We ran ωB97X-D3(BJ) on gaseous CrBr3⁻ (quintet, anion of: chromium tribromide) and found that its shortest central atom–ligand distance d(Cr–Br) is 2.407 Å, its longest center-to-ligand Cr–Br distance is 2.431 Å, its minimum Br-Cr-Br angle is 111 ° and its largest angle subtended at Cr by two Br atoms is 138 °.